Simulation summary

With RPBE on rescaled r2SCAN geometries, we obtain for an added chlorine atom in amorphous W64B20N16 (in one cell, at the highest saddle of the easiest endless path, with nearby atoms W 2.22, W 2.27, W 2.31, W 2.44, N 2.53, N 2.55, W 2.57 Å away, without zero-point energy) (remark: not checked against measurements; an unconverged hop may be higher; for H in metallic glasses such barriers are mostly above the measured ones; a learned potential made the glass) an activation energy of permeation (per atom, from Cl2 gas) of 5.88 eV.
With r2SCAN meta-GGA, we obtain for an added boron atom in amorphous Ta36Si14N50 (in one cell, at the highest saddle of the easiest endless path, with nearby atoms N 1.54, N 1.57, Si 2.08, Ta 2.34, Ta 2.34, Ta 2.79 Å away, without zero-point energy) (remark: not checked against measurements; the glass itself settled at a saddle, which makes this unsure; for H in metallic glasses such barriers are mostly above the measured ones; a learned potential made the glass) an activation energy of permeation (per atom, from α-rhombohedral B) of 2.93 eV.
With RPBE on rescaled r2SCAN geometries, we obtain for an added carbon atom in amorphous Ti35Al15N50 (one supercell, rate-limiting saddle of the lowest-barrier percolating path, N at 1.90 Å and Ti at 1.94, 2.15 and 2.19 Å nearby, without ZPE) (remark: not checked against measurements; for H in metallic glasses such barriers are mostly above the measured ones; a learned potential made the glass) an activation energy of permeation (per atom, from diamond) of 2.54 eV.